First-principles data

formula; space group; case; functional; result
niccolite (NiAs); -; (112̄0) surface plane, 3.6 Å slab; revPBE; density of states within about 0.4 eV of the Fermi energy 0.561 states/eV per atom
Hf₃CN₂; P3̄m1; substitutional lead on the hafnium site (site 2 of 3), with 16.7% lead; rSCAN; density of states within about 0.4 eV of the Fermi energy 0.178 states/eV per atom
Ti2SiGe; P2/m; neutral Si-on-Ti antisite, under +1.5% of biaxial strain in the (001) plane (on the ordered crystal's own axes), 24-atom cell; DFT-PBEsol; density of states within about 0.4 eV of the Fermi energy 0.610 states/eV per atom
Cu2TlTe2; I4/mmm; -; BLYP; density of states within about 0.4 eV of the Fermi energy 0.348 states/eV per atom
potarite (PdHg); P4/mmm; substitutional aluminum on the mercury site, 1 in every 16 substituted; SCAN; density of states within about 0.4 eV of the Fermi energy 0.300 states/eV per atom
Fe₃Co₃O₈; R3̄m; neutral missing cobalt atom (6-fold site), supercell of 28 atoms; DFT-PBEsol; "density of states within about 0.4 eV of the Fermi energy 0.752 states/eV per atom; electron spin polarization in an energy window around EF -70.93 %; net spin magnetisation per cell 21 Bohr magnetons; maximum local spin moment 2.303 Bohr magnetons"
Mg₃Hf₃Tl₂; Amm2; -; DFT (LDA); density of states within about 0.4 eV of the Fermi energy 0.636 states/eV per atom
NbMoN₂; P6₃/mmc; neutral hydrogen in an interstitial position, supercell of 32 atoms; PW91; density of states within about 0.4 eV of the Fermi energy 0.282 states/eV per atom